Simulation summary

According to rev-vdW-DF2, the Ge<sub>Al</sub> defect in MoSi2-type AlAu<sub>2</sub> (1 of 16 replaced) has a density of states within about 0.4 eV of the Fermi energy of 0.249 states/eV per atom.
At the PBEsol level, IrSe<sub>2</sub> in Pnma, #62 (remark: doubtful: the average over energy may be far from the value at the Fermi level itself, and can even change the other way) shows a density of states within about 0.4 eV of the Fermi energy of 0.175 states/eV per atom.
According to PBEsol, the As<sub>Si</sub> defect (next to 6 Mo, 3 Si and 1 Ti) in Mo<sub>4</sub>Ti<sub>2</sub>Si<sub>5</sub> in C2/c, #15 (1 of 20 replaced) (remark: doubtful: it relaxed to a cell whose proportions differ from the given one's by over 8%) has a density of states within about 0.4 eV of the Fermi energy of 0.645 states/eV per atom.
At the r²SCAN level, Ti<sub>2</sub>MgO<sub>4</sub> in I4<sub>1</sub>/amd, #141 shows a density of states within about 0.4 eV of the Fermi energy of 0.444 states/eV per atom, a spin polarization near the Fermi level of 76.64 % and a max. atomic spin moment m<sub>s</sub> of 0.703 μB.